Calculated properties

pristine monoclinic WO$_3$(001) slab after swapping 2.8 O atoms per nm² for 2 Cl atoms each, simulation cell with a 1.08 nm² cross-section parallel to the surface by RPBE//r2SCAN+rVV10 => E$_{vac}$(modified) − E$_{vac}$(unmodified), each relative to the potential deep in the slab 0.42 eV
the gas-phase ligand exchange HfHI3 + SiH4 → HfH2I2 + SiH3I by transition-state theory with Eckart tunneling on r2SCAN-D4//ωB97X-D3(BJ) (remark: not checked against measurements) => log₁₀ of the rate coefficient in cm³ molecule⁻¹ s⁻¹ at 100 °C in the high-pressure limit -26.2, log₁₀ of the rate coefficient in cm³ molecule⁻¹ s⁻¹ at 200 °C in the high-pressure limit -23.5, log₁₀ of the rate coefficient in cm³ molecule⁻¹ s⁻¹ at 300 °C in the high-pressure limit -21.7, log₁₀ of the rate coefficient in cm³ molecule⁻¹ s⁻¹ at 400 °C in the high-pressure limit -20.5
clean Mo(110) surface, O atom (bonded to C and Si) of intact adsorbed (3-aminopropyl)triethoxysilane, θ = 0.65 nm⁻² by r2SCAN ΔSCF on r2SCAN+rVV10 geometries (remark: not checked against measurements; the hole is probably overscreened in this small cell; a charge-transfer final state, so the main line may lie higher) => core-level O 1s binding-energy shift (relative to O bonded to C and Si in gaseous APTES, after adding the adsorbate-free surface's work function) 0.34 eV, final-state (screening) part of the O 1s shift (relative to O bonded to C and Si in gaseous APTES, after adding the adsorbate-free surface's work function) -1.58 eV
polar orthorhombic (Pca21) HfO$_2$ with Si on 6.25% of the cation sites and Ti on 6.25% of the cation sites, stress-free, Hf$_{28}$Si$_2$Ti$_2$O$_{64}$ SQS supercell, one configuration by hybrid DFT (HSE06) (remark: not checked against measurements; the polar phase is strongly distorted) => computed E$_g$ (counting any defect levels) 5.0 eV
Si on Ga's site with added H near the interface of amorphous Al2O3 on β-Ga2O3(-201), 2.3 Å deep, β-Ga$_2$O$_3$ side of interface 1 by hybrid DFT (HSE06) (remark: one site in one model; its depth differs with its charge; not checked against measurements) => binding energy (positive if bound) relative to interstitial H 4.3 Å into the β-Ga2O3 (Fermi level at the VBM of β-Ga2O3) 0.05 eV, binding energy (positive if bound) relative to interstitial H 4.3 Å into the β-Ga2O3 (Fermi level at mid-gap of β-Ga2O3) 0.05 eV, binding energy (positive if bound) relative to interstitial H 4.3 Å into the β-Ga2O3 (Fermi level at the CBM of β-Ga2O3) 0.05 eV
alpha-alumina, Mg$_{Al}$–Mg$_{Al}$ center, charge +1, spin 3/2, about C1 symmetry, nucleus: Mg with 6 O at 1.90 to 2.28 Å, part of the defect, 2.01 Å from the atom with the most spin by DD-PBE0 on HSE06 geometries (remark: the ground state is unsure; the isotropic part lacks core polarization) => isotropic hyperfine constant a(²⁵Mg) 1.54 MHz, anisotropic ²⁵Mg hyperfine coupling constant b (A∥ = a + 2b) 0.16 MHz
splitting of surface-bound CH$_2$CN into surface-bound CHCN and one hydrogen adatom on the nickel/silicon-terminated (010) face of NiSi (b the shortest axis, c the longest) by RPBE//rev-vdW-DF2 => barrier height from the adsorbed reactant to the transition state 1.14 eV
a C dangling bond (backed by three Si) with B in place of the C near the interface of Al2O3 on 4H-SiC(0001), 1.1 Å into the 4H-SiC from interface 2, the C face, (000-1), of 4H-SiC against Al2O3 by hybrid DFT (HSE06) (remark: one site in one model) => net spin moment, q = +2 0.00 μ_B, d$_{min}$ of the B atom (bond to Si, q = +2) 1.918 Å, IAO partial charge on B (charge state +2) -0.47 e
a 5-atom Bi cluster on hydroxylated monoclinic HfO2(-111), with 2.3 terminal OH and 2.3 bridging OH per nm², unreacted with the surface by DFT (PBEsol) (remark: the same calculation in r2SCAN+rVV10 missed its lab check; the flat form isn't level) => heaped or upright minus flat-lying energy difference -1.54 eV
Si(110) covered with hydrogen except at the reacting site, band of the bend of SiH bonded to Ge and two Si (2 modes per cell) beside the reacting site before the step PH3(g) → PH2* + H* (at two bonded surface atoms (bare Ge and bare Ge)), cell covering 1.3 square nanometres by r2SCAN+rVV10 => lowest harmonic frequency in the band 609 1/cm, harmonic frequency ω of the band's highest-frequency mode 642 1/cm
aqueous GaCl$_2$(H$_2$O)-NHGa(OH)$_2$(H$_2$O) + HCl reaction (Ga–N cleavage, GaN cluster model), explicit solvation by 3 extra waters, 1 molar etchant in preassociated form, bond from metal to entering group formed first by PBE0-D3(BJ)/SMD//B3LYP-D4 (remark: this method missed its lab check; includes the metal's uptake of water; the metal may hold too few waters; forms with a further bridge, which can be much lower, were left out) => Gibbs free energy of association of the separated reactants into the reactant complex at 25 °C -25.2 kJ mol⁻¹, Gibbs free energy of the first transition state (Ga-Cl bond formation) relative to the separated reactants at 25 °C 3.0 kJ mol⁻¹, ΔG(INT) relative to isolated reactants (bond unbroken, new metal-bound group other than H₂O, T = 25 °C) -37.2 kJ mol⁻¹, free energy of the second transition state (Ga–N bond breaking) relative to the isolated reactants at 25 °C 33.9 kJ mol⁻¹, Gibbs free energy of the product complex relative to the separated reactants at 25 °C -56.0 kJ mol⁻¹
free-standing Hf$_{0.5}$Zr$_{0.5}$O$_2$ slab (parent phase: polar orthorhombic Pca21, orientation: (001), cation layers: 6), polar axis along c, alternating Hf/Zr layers, uptake of 2 H$_2$O per 26 Å² on each face, face polarity labels taken from the as-cut slab by LDA on r2SCAN+rVV10 geometries (remark: the same calculation in r2SCAN+rVV10 missed its lab check; the film left that phase as it relaxed, and what it became depends on the search; rough, as the bare film leaves this phase) => reaction energy per H$_2$O taken up by the bare film (negative if exothermic) -1.922 eV
reaction Ni(dmap)2* → Ni(CH3N(CH3)CH2C(CH3)O)(dmap)* + H* on Al/Ni-terminated NiAl(110) precovered with 4.9 C2H5 per nm², 1.64 nm² cell, dmap: 1-dimethylamino-2-propoxide by harmonic transition-state theory on r2SCAN+rVV10//rev-vdW-DF2 (remark: the same calculation in rev-vdW-DF2 missed its lab check on clean surfaces' barriers; the barrier may be too high, as the path starts above the reactants' lowest state; may be too fast, as any rise to the separated fragments isn't counted) => 200 °C forward rate constant, log10(k/s⁻¹) 2.0, 300 °C forward rate constant, log10(k/s⁻¹) 3.8, 400 °C forward rate constant, log10(k/s⁻¹) 5.2, log10(reaction probability per collision from the gas) at 300 °C, site blocking by the layer ignored -7.4
gas-phase conversion of Al(CH$_3$)$_3$ to Al(CH$_3$)$_2$Br via protonolysis by HBr with release of CH$_4$ by transition-state theory with Eckart tunneling on ωB97M-V//ωB97X-D3(BJ) (remark: this method missed its lab check on rates; overstated, as the saddle lies below the reactants) => log10 of the reaction efficiency k/k$_{coll}$ at 100 °C in the high-pressure limit -4.0, log10 of the reaction efficiency k/k$_{coll}$ at 200 °C in the high-pressure limit -3.9, log10 of the reaction efficiency k/k$_{coll}$ at 300 °C in the high-pressure limit -3.8, log10 of the reaction efficiency k/k$_{coll}$ at 400 °C in the high-pressure limit -3.7
a-InGaZnO (In:Ga:Zn = 1:4:1), O atom (bonded to 3 Ga; 3.17 Å from the defect) at an O vacancy holding one H (charge +1; as H on metal; the missing O was bonded to 2 Ga; nearest metals Ga at 1.8 Å, Ga at 2.4 Å, Zn at 2.7 Å, Ga at 2.9 Å and Zn at 3.0 Å) by DFT (r2SCAN) (remark: not checked against measurements; a learned potential made the glass; without the cell's charged background, about 0.2 eV higher per unit of positive charge; with the core hole its sign may differ) => ΔE$_B$(O 1s, initial state) with respect to the pristine-film O average 0.26 eV, defect-induced initial-state shift in the O 1s binding energy of the same atom -0.08 eV
hafnon (hafnium silicate), Sb$_{Hf}$ center, net magnetization 1 μB (q = -2), 0 μB (q = -3) by hybrid DFT (HSE06) (remark: one charge is never the lowest (negative U)) => ΔQ (-2/-3) 10.32 amu^½ Å, maximum displacement of any atom between the q = -2 and q = -3 geometries 1.38 Å
amorphous Ga-Zn oxide (Ga:Zn = 2:1), Ga atom (neighbours O at 1.81, 1.84, 1.84 and 1.89 Å; nearest metal Zn at 2.87 Å; 3.58 Å from the defect) at interstitial H (charge +1; as a hydroxyl; nearest metals Zn at 2.4 Å, Ga at 2.4 Å, Ga at 2.6 Å, Zn at 2.6 Å and Ga at 2.8 Å) by HSE06 on r2SCAN geometries (remark: such values missed their lab check; a learned potential made the glass; includes a lasting rearrangement of the glass) => nuclear quadrupole coupling constant C_Q of ⁷¹Ga 19.3 MHz, quadrupole asymmetry parameter η 0.12
amorphous In-Ga-Zn oxide (In:Ga:Zn = 1:1:2), O atom (of a hydroxyl; neighbours Zn at 2.09 Å (which has 4 O), In at 2.16 Å (6 O), In at 2.32 Å (5 O); H at 0.995 Å; 1.0 Å from the defect) at interstitial H (charge +1; as a hydroxyl; nearest metals Zn at 2.5 Å, Zn at 2.5 Å, In at 2.7 Å, In at 2.7 Å and In at 2.7 Å) by DFT (r2SCAN) (remark: such values missed their lab check; a learned potential made the glass; includes a lasting rearrangement of the glass) => ¹⁷O quadrupolar coupling constant C_Q -4.41 MHz, quadrupole asymmetry parameter η 0.59
the gas-phase oxidative addition RhCl(CO)2 + PH3 → RhH(PH2)Cl(CO)2 by ωB97X-D3(BJ) (remark: a species has a lower, rearranged form; the bond is only partly broken in the product) => phosphorus–hydrogen distance across the broken bond in the product 1.78 Å, Mayer bond order of the broken P-H bond in the product 0.41, Rh-P distance in the product (new bond) 2.32 Å, Mayer bond index for the Rh-P bond formed in the product 0.85, Rh-H distance in the product (new bond) 1.59 Å, Mayer bond index for the Rh-H bond formed in the product 0.60
thermal ALD, film: TaSi$_2$, starting surface: TaSi$_2$(10-12), Si-terminated, pulse sequence: TaBr$_5$, SiH$_2$Cl$_2$, doses: 10 Pa for 2 s then 100 Pa for 10 s, with 5 s purges by a mean-field microkinetic model on optB88-vdW//rev-vdW-DF2 (worse than guessing on published processes) (remark: this model missed its lab check; some by-products' volatility is assumed; no growth of TaSi2; that may be false, as this functional puts deposition too far uphill; the amount may depend on the film's assumed reach) => net growth per cycle of silicon at a deposition temperature of 300 °C 0.23 atoms/nm², net growth per cycle of tantalum at a deposition temperature of 300 °C 0.12 atoms/nm²
InAl3As4 [P-43m], Pd on Al's site, an ordered alloy by hybrid DFT (HSE06) => d$_{min}$(Pd–As), q = -2 2.47 Å, distance of the Pd atom from the lattice site, charge -2 0.05 Å
β-silicon nitride, P$_{Si}$–Ge$_{Si}$ center, μ$_{tot}$(q = 0) = 1 μB, μ$_{tot}$(q = -1) = 0 μB, q = -1 in a metastable atomic configuration by DFT (r2SCAN) (remark: one charge is never the lowest (negative U); such barriers missed their lab check, and real ones can be far lower) => height of the crossing point above the initial-state minimum in the configuration coordinate diagram, electron capture at q = 0 0.00 eV, Marcus barrier height for electron trapping at the defect with charge 0 0.01 eV, Marcus-theory energy barrier to hole capture, initial charge -1 0.83 eV
the reaction Co(iPr-dad)2* → Co(CH3CH(CH3)NCHCNCH(CH3)CH3)(iPr-dad)* + H* on Co/Si-terminated CoSi(100) precovered with 2.6 CH3 per nm², 1.56 nm² cell, iPr-dad: 1,4-diisopropyl-1,4-diazabutadiene by harmonic transition-state theory on r2SCAN+rVV10//rev-vdW-DF2 (remark: the same calculation in rev-vdW-DF2 missed its lab check on clean surfaces' barriers; the energy of spin polarization is rev-vdW-DF2's; the program warned about an electronic state; the slab's lower magnetic state isn't used; may be too fast, as any rise to the separated fragments isn't counted) => 200 °C forward rate constant, log10(k/s⁻¹) 5.2, 300 °C forward rate constant, log10(k/s⁻¹) 6.6, 400 °C forward rate constant, log10(k/s⁻¹) 7.6
wurtzite AlN [P63mc], Hf on Al's site next to Mg on Al's site, charge +1, spin 1/2, about Cs symmetry, nucleus: N with 3 Al at 1.91 Å and 1 Mg at 2.18 Å, with the most spin by hybrid DFT (HSE06) => isotropic part of the nitrogen-14 hyperfine tensor 17.1 MHz, nitrogen-14 anisotropic hyperfine parameter (A∥ − a)/2 31.0 MHz, ¹⁴N nuclear quadrupole coupling constant 5.16 MHz, η 0.01, Voronoi spin population of the atom 0.652 electrons, PAW-sphere s spin population of the atom 0.015 electrons
single H trapped at an O vacancy in amorphous In–Sn–O with an In:Sn cation ratio of 9:1, per-site values, averaged by DD-PBE0 (remark: a learned potential made the glass; not checked against measurements) => reaction energy per H for filling the vacancy from H$_2$ gas (negative = favorable), charge state 0 when empty and +1 when filled, Fermi level at the CBM -0.51 eV, reaction energy per H for filling the vacancy from H$_2$ gas (negative = favorable), charge state +2 when empty and +1 when filled, Fermi level at the CBM -0.12 eV
SiBrI$_3$* scission to SiI$_3$* + Br* on Si-terminated ZrSi$_2$ (021) (axis convention c < a < b) by harmonic transition-state theory on r2SCAN+rVV10//rev-vdW-DF2 (remark: the same calculation in rev-vdW-DF2 missed its lab check on barriers; an adsorbed state has a lower form, perhaps behind a barrier; the surface itself rearranges; only an estimate, as no saddle converged) => 200 °C forward rate constant, log10(k/s⁻¹) 10.1, 300 °C forward rate constant, log10(k/s⁻¹) 10.3, 400 °C forward rate constant, log10(k/s⁻¹) 10.5
diamond-cubic Ge [Fd-3m], Ta on Ge's site, at the measured lattice, charge -1, spin 1, about Td symmetry, nucleus: Ge with 4 Ge at 2.44 to 2.45 Å, 6.19 Å from the atom with the most spin, mean of 12 alike by PBEsol on HSE06 geometries => Voronoi spin population of the atom 0.006 electrons
reaction Cu(Me-amd)* → Cu* + Me-amd* on Al-terminated θ-CuAl2(001) precovered with 15.7 Al per nm², 1.46 nm² cell, Me-amd: N,N'-dimethylacetamidinate by r2SCAN+rVV10//rev-vdW-DF2 (remark: the same calculation in rev-vdW-DF2 missed its lab check on clean surfaces' barriers; the surface itself rearranges; an adsorbed state may be short-lived) => barrier height from the adsorbed reactant to the transition state 0.51 eV
interstitial hydrogen in amorphous indium gallium oxide (In:Ga = 1:2), realization no. 7 of the 180-atom cell, electron chemical potential at the CBM, atomic reference ½H$_2$ by DFT (r2SCAN) (remark: a learned potential made the glass; not checked against measurements) => min. E$_f$ over sites (charge state +1) -1.13 eV
clean (101)-oriented anatase-type TiO$_2$ surface, Cl atom (bonded to Ti) of intact adsorbed TiCl4, θ = 0.86 nm⁻² by r2SCAN ΔSCF on r2SCAN+rVV10 geometries (remark: its lab check passed, but had no case like this) => Cl 2p3/2 core ionization energy (relative to the vacuum level of the surface with no adsorbate, calibrated using one experimental peak) 203.37 eV
wurtzite CdS (P63mc) with I on 6.25% of the S sites (1.2×10²¹ cm⁻³), periodic array of neutral dopants, at the undoped r2SCAN+rVV10 lattice, no spin-orbit coupling by DFT (r2SCAN) (remark: the same calculation in HSE06 missed its lab check) => computed shift in bandgap energy from the undoped to the doped crystal (host-like band edges) -0.036 eV
WSi2 [I4/mmm], Sc migration by the vacancy mechanism, on W's site, paired with a vacancy of W by DFT (r2SCAN) (remark: not checked against measurements; an upper bound; activation energies built on it missed their lab check) => E$_m$ in the (001) plane 6.89 eV, upper limit on the migration energy for diffusion in all three dimensions 9.76 eV, energy of the highest solute–vacancy exchange transition state above the lowest-energy solute–vacancy pair 3.94 eV